Simulation summary

When r-TiO2 (rutile phase) (monodomain I-4 phase in a (001) film, in-plane lattice taken 50% of the way from unstrained to that of MoO2, ideal rutile axes a ≤ b, fixed cell at 0 K) is calculated with r²SCAN+rVV10 with PBEsol's Born charges and ε∞ (remark: this method missed its lab check; undoped rutile TiO2 comes out much too soft), the ⟨ε_s⟩ is 145, the static relative permittivity along the film normal is 206, the ε_a(0) is 115, the b-axis static dielectric constant is 115 and the c-axis static κ is 206.
We ran DFT-PBEsol on monoclinic (P21/c) ZrO2 with La on 6.25% of the cation sites, Ce on 3.12% of the cation sites and compensating vacancies on 1.56% of the O sites (stress-free, one quasi-random Zr29La2CeO63 cell) and found that its one third of the trace of the static dielectric tensor at fixed strain is 22.3, its smallest principal value of ε_r^S (static) is 18.7, its intermediate principal clamped static permittivity ε^S is 23.3 and its largest principal static ε_r at constant strain is 24.9.
When Si-doped rutile TiO2 (2 Si replacing Ti in 8 formula units) (monodomain at 0 K under constant strain, modeled by a single stress-free quasirandom cell in Cm, axes of the ideal rutile parent with a ≤ b) is calculated with r²SCAN+rVV10 with PBEsol's Born charges and ε∞ (remark: this method missed its lab check; the cell is polar, so this may be a frozen ferroelectric's response; undoped rutile TiO2 comes out much too soft), the ⟨ε_s⟩ is 73.6, the ε_a(0) is 85.5, the b-axis static dielectric constant is 85.5 and the c-axis static κ is 49.7.
When monoclinic (P21/c) Hf0.5Zr0.5O2 with Y on 6.25% of the cation sites and Ta on 6.25% of the cation sites (clamped to the polar phase's (001) plane at -2% biaxial strain, in its own lowest orientation, one quasi-random Hf14Zr14Y2Ta2O64 cell) is calculated with DFT (r2SCAN) (remark: not checked against measurements), the one third of the trace of the static dielectric tensor at fixed strain is 18.4, the out-of-plane static permittivity at fixed strain, long axis along the film normal and twofold axis in plane is 15.6, the direction-averaged optical permittivity is 4.74, the smallest principal value of ε_r^S (static) is 15.3, the intermediate principal clamped static permittivity ε^S is 19.6 and the largest principal static ε_r at constant strain is 20.3.
When Fe-substituted polar orthorhombic Hf0.5Zr0.5O2 with Fe on 6.25% of cation sites and 1.56% of the O sites vacant to compensate it (fully relaxed Hf15Zr15Fe2O63 supercell, one special quasi-random structure) is calculated with DFT (r2SCAN), the one third of the trace of the static dielectric tensor at fixed strain is 24.6, the ε_a at fixed strain (static, long axis) is 20.5, the constant-strain static dielectric constant, b-axis component is 26.0 and the ε_cc(0) at fixed strain, c being the polar axis is 27.2.
We ran r²SCAN+rVV10 on HfO2:Ce (6.25 cat%) in the monoclinic P21/c phase (coherent with the (111) plane of the polar phase at +1% biaxial strain, in its own most stable orientation, one SQS supercell (Hf30Ce2O64)) (remark: not checked against measurements; the monoclinic phase is strongly distorted) and found that its one third of the trace of the static dielectric tensor at fixed strain is 36.0, its clamped static ε_⊥, with the long axis at approx. 55° and the twofold axis at approx. 55° to the film normal and the normal within its acute angle is 24.5, its direction-averaged optical permittivity is 4.69, its smallest principal value of ε_r^S (static) is 17.0, its intermediate principal clamped static permittivity ε^S is 25.6 and its largest principal static ε_r at constant strain is 65.4.
When t-phase ZrO2 (P42/nmc) with 6.25% Li (cation-site basis) and 4.69% compensating O vacancies (O-site basis) (fully relaxed Zr30Li2O61 supercell, one special quasi-random structure) is calculated with DFT (LDA) (remark: the same calculation in r2SCAN+rVV10 missed its lab check; the tetragonal cell is distorted, and is tetragonal only on average; linear only in small fields), the one third of the trace of the static dielectric tensor at fixed strain is 29.9, the smallest principal value of ε_r^S (static) is 26.0, the intermediate principal clamped static permittivity ε^S is 28.0 and the largest principal static ε_r at constant strain is 35.6.
When orthorhombic Pca2_1 HfO2 with Gd and Sc on 6.25% and 6.25% of the cation sites and compensating V_O on 3.12% of the O sites (fully relaxed Hf28Gd2Sc2O62 supercell, one special quasi-random structure) is calculated with DFT (LDA), the one third of the trace of the static dielectric tensor at fixed strain is 21.5, the ε_a at fixed strain (static, long axis) is 19.2, the constant-strain static dielectric constant, b-axis component is 22.3 and the ε_cc(0) at fixed strain, c being the polar axis is 22.9.
When Si-doped rutile TiO2 (1 Si replacing Ti in 8 formula units) ((110) film clamped to the lattice of RuO2, space group P1, the ideal rutile cell's axes a ≤ b, single domain at 0 K and fixed strain) is calculated with DFT (LDA) (remark: the same calculation in r2SCAN+rVV10 missed its lab check; a very soft mode makes the permittivity uncertain normal to the film; for one orientation of the dopants; the cell is polar, so this may be a frozen ferroelectric's response; undoped rutile TiO2 comes out much too soft), the ⟨ε_s⟩ is 174, the static relative permittivity along the film normal is 108, the ε_a(0) is 121, the b-axis static dielectric constant is 158 and the c-axis static κ is 242.
When TiO2:Er,H (rutile, 1 Er_Ti + 1 H_i in 8 f.u.) (lowest in energy of the configurations sampled, zero-stress P1 structure, undistorted rutile axes a ≤ b, monodomain at 0 K with strain held fixed) is calculated with DFT (LDA) (remark: the same calculation in r2SCAN+rVV10 missed its lab check; undoped rutile TiO2 comes out much too soft), the ⟨ε_s⟩ is 69.8, the ε_a(0) is 62.1, the b-axis static dielectric constant is 69.1 and the c-axis static κ is 78.2.
We ran r²SCAN+rVV10 on tetragonal (P42/nmc) Hf0.5Zr0.5O2 with Y on 6.25% of the cation sites, compensating vacancies on 1.56% of the O sites and uncompensated vacancies on 3.12% of the O sites (stress-free, one quasi-random Hf15Zr15Y2O61 cell) (remark: this method missed its lab check) and found that its one third of the trace of the static dielectric tensor at fixed strain is 39.7, its smallest principal value of ε_r^S (static) is 21.3, its intermediate principal clamped static permittivity ε^S is 47.3 and its largest principal static ε_r at constant strain is 50.5.
We ran DFT (LDA) on polar orthorhombic (Pca21) Hf0.5Zr0.5O2 with Y on 12.5% of the cation sites and compensating vacancies on 3.12% of the O sites ((111) film at 0% biaxial strain, one quasi-random Hf14Zr14Y4O62 cell) (remark: not checked against measurements) and found that its one third of the trace of the static dielectric tensor at fixed strain is 25.1, its ε_⊥ (static, normal to the film plane, fixed strain) is 25.9, its direction-averaged optical permittivity is 5.14, its ε_a at fixed strain (static, long axis) is 20.9, its constant-strain static dielectric constant, b-axis component is 25.2 and its ε_cc(0) at fixed strain, c being the polar axis is 29.3.
We ran DFT (LDA) on a rutile TiO2/SiO2 (101) superlattice (2 cation layers alternating with 1, unstressed P21/c phase, parent rutile axes, single-domain state at 0 K, strain held fixed) (remark: the same calculation in r2SCAN+rVV10 missed its lab check; undoped rutile TiO2 comes out much too soft) and found that its ⟨ε_s⟩ is 36.8, its static k value (out of plane) is 35.5, its ε_a(0) is 32.3, its b-axis static dielectric constant is 44.4 and its c-axis static κ is 33.6.
We ran DFT-PBEsol on Ca-substituted polar orthorhombic ZrO2 with Ca on 6.25% of cation sites and 3.12% of the O sites vacant to compensate it (fully relaxed Zr30Ca2O62 supercell, one special quasi-random structure) (remark: the polar phase is strongly distorted) and found that its one third of the trace of the static dielectric tensor at fixed strain is 32.8, its ε_a at fixed strain (static, long axis) is 24.5, its constant-strain static dielectric constant, b-axis component is 31.9 and its ε_cc(0) at fixed strain, c being the polar axis is 42.1.
When polar orthorhombic (Pca21) Hf0.5Zr0.5O2 with Ge on 6.25% of the cation sites ((111)-oriented film at +2% biaxial strain, single Hf15Zr15Ge2O64 special quasirandom structure) is calculated with DFT-PBEsol (remark: not checked against measurements), the one third of the trace of the static dielectric tensor at fixed strain is 29.1, the ε_⊥ (static, normal to the film plane, fixed strain) is 28.8, the direction-averaged optical permittivity is 5.26, the ε_a at fixed strain (static, long axis) is 21.2, the constant-strain static dielectric constant, b-axis component is 32.2 and the ε_cc(0) at fixed strain, c being the polar axis is 33.9.
We ran r²SCAN+rVV10 on O-deficient, Al-doped monoclinic Hf0.5Zr0.5O2 (P21/c), 12.5% of cation sites holding Al and 3.12% of O sites empty for charge neutrality (fully relaxed Hf14Zr14Al4O62 supercell, one special quasi-random structure) and found that its one third of the trace of the static dielectric tensor at fixed strain is 18.3, its smallest principal value of ε_r^S (static) is 15.7, its intermediate principal clamped static permittivity ε^S is 19.1 and its largest principal static ε_r at constant strain is 20.1.
We ran DFT-PBEsol on t-phase Hf0.5Zr0.5O2 (P42/nmc) with 12.5% Al (cation-site basis) and 3.12% compensating O vacancies (O-site basis) (coherent with the (001) plane of the polar phase at +2% biaxial strain, in its own most stable orientation, one SQS supercell (Hf14Zr14Al4O62)) (remark: the same calculation in r2SCAN+rVV10 missed its lab check; the tetragonal cell is distorted, and is tetragonal only on average) and found that its one third of the trace of the static dielectric tensor at fixed strain is 27.4, its static permittivity normal to the film at fixed strain, with its fourfold axis in the film's plane is 29.3, its smallest principal value of ε_r^S (static) is 21.1, its intermediate principal clamped static permittivity ε^S is 29.5 and its largest principal static ε_r at constant strain is 31.5.
We ran DFT-PBEsol on TiO2 (anatase, 12 f.u.) with 1 of the Ti sites occupied by Ba and 1 of the O sites vacant (most stable configuration found, cell and ions fully relaxed, P1 symmetry, ideal anatase axes (a ≤ b), single-domain response at fixed strain, T = 0 K) (remark: the same calculation in r2SCAN+rVV10 missed its lab check; the anatase cell is partly reconstructed) and found that its ⟨ε_s⟩ is 39.6, its ε_a(0) is 43.4, its b-axis static dielectric constant is 46.2 and its c-axis static κ is 29.2.
When (Sc, Cl) co-doped rutile TiO2 with 2 Sc replacing Ti and 2 Cl replacing O in 8 formula units (lowest arrangement found, stress-free, space group Imma, the ideal rutile cell's axes a ≤ b, single domain at 0 K and fixed strain) is calculated with DFT-PBEsol (remark: the same calculation in r2SCAN+rVV10 missed its lab check; a very soft mode makes the permittivity uncertain along one axis; functionals disagree over twofold along one direction; its symmetry isn't settled; undoped rutile TiO2 comes out much too soft), the ⟨ε_s⟩ is 610, the ε_a(0) is 890, the b-axis static dielectric constant is 890 and the c-axis static κ is 60.4.
When TiO2 (anatase, 8 f.u.) with 2 of the Ti sites occupied by Gd and 1 of the O sites vacant (most stable configuration found, cell and ions fully relaxed, P1 symmetry, ideal anatase axes (a ≤ b), single-domain response at fixed strain, T = 0 K) is calculated with r²SCAN+rVV10 with PBEsol's Born charges and ε∞ (remark: this method missed its lab check; the anatase cell is probably only metastable; the anatase cell is partly reconstructed), the ⟨ε_s⟩ is 25.3, the ε_a(0) is 28.8, the b-axis static dielectric constant is 21.6 and the c-axis static κ is 25.4.
We ran r²SCAN+rVV10 on Y-substituted polar orthorhombic ZrO2 with Y on 6.25% of cation sites and 1.56% of the O sites vacant to compensate it ((111)-oriented film at 0% biaxial strain, single Zr30Y2O63 special quasirandom structure) (remark: not checked against measurements) and found that its one third of the trace of the static dielectric tensor at fixed strain is 25.3, its ε_⊥ (static, normal to the film plane, fixed strain) is 25.1, its direction-averaged optical permittivity is 4.97, its ε_a at fixed strain (static, long axis) is 21.2, its constant-strain static dielectric constant, b-axis component is 26.4 and its ε_cc(0) at fixed strain, c being the polar axis is 28.3.
When tetragonal (P42/nmc) HfO2 with Dy on 6.25% of the cation sites and compensating vacancies on 1.56% of the O sites (stress-free, one quasi-random Hf30Dy2O63 cell) is calculated with DFT (LDA) (remark: the same calculation in r2SCAN+rVV10 missed its lab check; linear only in small fields), the one third of the trace of the static dielectric tensor at fixed strain is 42.2, the smallest principal value of ε_r^S (static) is 21.8, the intermediate principal clamped static permittivity ε^S is 48.3 and the largest principal static ε_r at constant strain is 56.5.
We ran DFT (r2SCAN) on the P21/c phase of Hf0.25Zr0.75O2 (fully relaxed Zr24Hf8O64 supercell, one special quasi-random structure) and found that its one third of the trace of the static dielectric tensor at fixed strain is 19.5, its smallest principal value of ε_r^S (static) is 16.1, its intermediate principal clamped static permittivity ε^S is 20.2 and its largest principal static ε_r at constant strain is 22.1.
We ran DFT (r2SCAN) on t-phase HfO2 (P42/nmc) with 6.25% Al (cation-site basis) and 1.56% compensating O vacancies (O-site basis) (coherent with the (001) plane of the polar phase at +1% biaxial strain, in its own most stable orientation, one SQS supercell (Hf30Al2O63)) (remark: the same calculation in r2SCAN+rVV10 missed its lab check; the tetragonal cell is distorted, and is tetragonal only on average) and found that its one third of the trace of the static dielectric tensor at fixed strain is 29.7, its static permittivity normal to the film at fixed strain, with its fourfold axis in the film's plane is 35.1, its smallest principal value of ε_r^S (static) is 19.9, its intermediate principal clamped static permittivity ε^S is 33.3 and its largest principal static ε_r at constant strain is 35.8.